Simulation summary

With DD-r²SCANH, we obtain for CrSbF₆ (#148) (+1.5% [11̄00]/[0001] shear strain) a largest spin moment on one atom of 2.615 μB. Calculations on MgCd₃Zn₂Se₆ (#156) with PET-MAD-S 1.6 (machine-learned potential) yield a lowest optical phonon at the zone centre (negative if imaginary) of 24.40 cm⁻¹, a mean lattice thermal conductivity at 300 K of 4.644 W/(m K), a lattice thermal conductivity across the c axis at 300 K of 5.084 W/(m K), a lattice thermal conductivity along the c axis at 300 K of 3.764 W/(m K) and a mean lattice thermal conductivity at 300 K with a single isotope of each element of 4.780 W/(m K).